Calculated properties

r2SCAN+rVV10 run on CaSHBr (P63mc) finished: net magnetization = 0.0 Bohr magnetons per atom